Calculated properties

compound & symmetry & theory & gap slope with pressure [meV/GPa] & calculated gap slope with log volume [eV] & calculated least direct gap slope with log volume [eV] & hydrostatic bulk modulus [GPa] \\
\hline
sodium acid fluoride & I4/mcm & r2SCAN & 130 & -5.64 & -5.80 & 43.4 \\